{"compound": "Cd3S2Se", "space_group": "I-4m2", "method": "PBE", "lattice constant a [Å]": 4.254, "lattice constant c [Å]": 18.04, "density [g/cm³]": 4.886, "mean distance to the nearest neighbour [Å]": 2.591, "mean distance from Se to its 4 nearest neighbours [Å]": 2.664}
{"compound": "TaNbMo2S8", "system": "sheet", "method": "PBEsol", "remark": "doubtful: it includes the strain energy of another functional's geometry", "energy of mixing from NbMoS4 and TaMoS4 as such sheets [meV/atom]": -0.360}
{"compound": "Ta2TiC3", "space_group": "I4/mmm", "method": "PET-MAD-S 1.6 (machine-learned potential)", "volume [Å³/atom]": 10.8}
{"compound": "ZrTi3N4", "space_group": "C2/m", "method": "PET-MAD-S 1.6 (machine-learned potential)", "volume [Å³/atom]": 10.2}